According to rev-vdW-DF2, the reaction Ru(cymene)(chd)* → Ru(chd)* + cymene* on Ru(0001) precovered with 5.0 H per nm² (1.59 nm² cell, chd: 1,3-cyclohexadiene, cymene: p-cymene) (remark: the search may have missed a lower arrangement of the layer; DFT didn't follow the whole path) has a Ru–C distance in the transition state, breaking bond of 2.28 Å, an imaginary frequency of the transition state (magnitude, rigid slab) of 58 cm^-1, a net Bader charge of the adsorbate at the transition state of -0.24 e and a ZPE correction to the forward barrier of -0.05 eV.